Computed values

According to r2SCAN, LuP₂O₄Cl (P4/mmm, #123) has a volume of 12.7 Å^3/atom. At the PBEsol level, ScIn₂GaN₄ (P3m1, #156) shows a volume of 14.1 Å^3/atom. At the PET-OMat-S (machine-learned potential) level, BaHOI (P6₃mc, #186) (pressurized to 1.5 GPa) shows a volume of 26.0 Å^3/atom. According to r2SCAN, Na₃YO₃ (Pm3̄m, #221) has a volume of 14.3 Å^3/atom.